DFT results

Calculations on Cs2Ir2P2Cl [I4/mmm] (face: (0 0 1)) with r2SCAN+rVV10 yield a surface energy of the lowest termination of (001) of 0.43 J/m².
With r2SCAN+rVV10, we obtain for RaZrO3 [Pm-3m] (face: (0 0 1)) a surface energy of the lowest termination of (001) of 0.84 J/m².